| Crystal | Symmetry | Case | Method | Remark | Result | measured |
|---|---|---|---|---|---|---|
| CuInS2 (010) | Pna2_1 | slab thickness = 11.6 Å | r²SCAN | - | CBM depth below vacuum 4.34 eV | CuInS2 (chalcopyrite, I-42d): electron affinity 4.04 eV |
| Mg2ZrRh | F-43m | - | SCAN | - | density of states within about 0.4 eV of the Fermi energy 0.842 states/eV per atom | - |
| Pd3Al | P4/mbm | zinc substituting for palladium (Zn_Pd) (site 1 of 3), substituted fraction x = 1/24 | HSE | doubtful: it includes the strain energy of another functional's geometry | substitution energy -0.62 eV | - |
| MgSc4AgZn2 (11-20) | R-3m | slab thickness = 11.9 Å | HSEsol | doubtful: it includes the strain energy of another functional's geometry | γ_surf 1.42 J/m^2 | - |
| TaAs | Pnma | - | GGA-PBEsol | - | density of states within about 0.4 eV of the Fermi energy 0.377 states/eV per atom | - |
| MgPdF6 | R-3 | (10-10) surface, 4.3 Å film | HSE | - | CBM depth below vacuum 7.92 eV | - |
| Ta6WMo5 | C2/m | - | r²SCAN | - | density of states within about 0.4 eV of the Fermi energy 0.756 states/eV per atom | - |
| Zr2Si2TeSe | P4mm | - | OFR2 | - | density of states within about 0.4 eV of the Fermi energy 0.195 states/eV per atom | - |
| TiPdZnAl (110) | F-43m | slab thickness = 6.5 Å | HSE | - | density of states within about 0.2 eV of the Fermi energy 0.444 states/eV per atom | - |
| Y2Pd3CuGa4 | P-4m2 | neutral Y vacancy, 30-atom cell, from the pure elements | r²SCAN | - | ΔE_f 3.89 eV | - |
| KNa2P (100) | Pmmn | slab thickness = 4.9 Å | HSE12 | doubtful: it includes the strain energy of another functional's geometry | γ_surf 0.36 J/m^2 | - |
| SrMoO4 | P21/c | V substituting for Mo, 1 in 4 | HSE | - | lattice parameter along the a axis 7.135 Å; cell parameter along the b axis 7.517 Å; lattice parameter c 8.776 Å; avg. dopant–NN distance (4 neighbors) 1.712 Å; change in cell volume per atom -0.861 % | - |